interstitial O at the asymmetric 61.9° grain boundary (1 -5 5)/(-7 -1 1) (Σ17) in bcc Mo, site ranked 57 of 60 from the most stable by a learned potential, 0.71 solute atoms per nm² | r²SCAN | min. O-Mo interatomic distance, d_min: 2.06 angstrom | Bader partial charge on the O solute: -1.28 e | Voronoi volume of the O solute: 9.9 Å³